Simulation summary

Crystal  Symmetry  System  Functional  Remark  Result
monoclinic CuAlTeSe(20-1) surface  #9  -  DFT-r2SCAN  -  surface formation energy 0.42 J/m²
Ag2InGaTe4  I-4  neutral Ag vacancy, Ag-rich  r²SCAN+rVV10  -  formation energy E_f 0.38 eV
antiperovskite Co3GaN  -  -  DFT-r2SCAN  -  shear modulus G 113 GPa; Young's modulus of elasticity 291 GPa
triclinic PbHg3Cd8S12  #1  -  HSEsol  -  volume 25.4 A^3/atom
orthorhombic ZnAlSbTe  #25  -  DFT-r2SCAN  -  ρ 4.88 g/cm³; energy above the lowest-energy combination of other phases 45 meV atom⁻¹; E_coh 2.84 eV atom⁻¹
tetragonal Zr2TaRu5B2(100) surface  #127  -  PET-MAD, on structures that it relaxed and DFT didn't  on the Zr side of (100), with the saddle 1.97 eV below the gas  energy barrier for dissociating gaseous CO on the surface from a machine learning force field (MLFF), with structures optimised by the same model 0.00 eV
tetragonal SmMn2Ge2(103) surface  #139  -  DFT-r2SCAN  -  surface formation energy 1.04 J/m²
monoclinic P4Se4  #14  -  DFT-HSE06  -  calculated Eg (direct) 2.26 eV; calculated energy gap including spin-orbit interaction 1.99 eV
hexagonal Zr3Al3C5(0001) surface  #194  -  DFT-r2SCAN  -  OH adsorption energy (r2SCAN) -2.01 eV; energy of chlorine adsorption with the regularized-restored SCAN (r²SCAN) functional -2.54 eV; atomic chlorine adsorption energy minus OH adsorption energy from the r²SCAN meta-GGA -0.538 eV
orthorhombic BaZn2Sb2(201) surface  #62  -  r²SCAN+rVV10  -  surface formation energy 0.66 J/m²
CuAu-ordered GaSb0.5As0.5  #115  -  r²SCAN+rVV10  -  elongation of the equilibrium crystal shape 1; ECS flatness 1; fraction of the Wulff shape covered by the predominant {hkl} family 59 %; mean surface energy of the equilibrium morphology 0.73 J/m²; E_form (5 nm NP) -0.139 eV atom⁻¹; Wulff shape sphericity Ψ 0.93
Ti5N2  C2/c  dilute Sb solute  DFT-r2SCAN  -  enthalpy of dissolution per Sb atom 1.50 eV; dissolution energy of antimony at saturation 3.27 eV; ΔV per Sb atom 4.2 Å3